First-principles data

r2SCAN meta-GGA gives Ca₃MoO₆ (#14) a magnetic moment of 0.00 μB/atom.

r2SCAN meta-GGA gives LiTaTeO6 (P42nm) a magnetic moment of 0.00 μB/atom.

r2SCAN meta-GGA gives Sc₂N (#194) a magnetic moment of 0.00 μB/atom.

r²SCANh predicts that Ga₁₁Al₁₂Ge₂As₂₃ (#156) has a magnetic moment of 0.00 μB/atom.

r2SCAN meta-GGA predicts that Ti₄Ga₂C₃ (#164) has a magnetic moment of 0.00 μB/atom.

r²SCAN+rVV10 predicts that AgHf2Te4 (Pm) has a magnetic moment of 0.00 μB/atom.

r²SCAN+rVV10 gives Ba₉Ga₈C₄₈ (#187) a magnetic moment of 0.00 μB/atom.

r²SCAN+rVV10 predicts that K₂Pt₂V₂OS₇ (#31) has a magnetic moment of 0.00 μB/atom.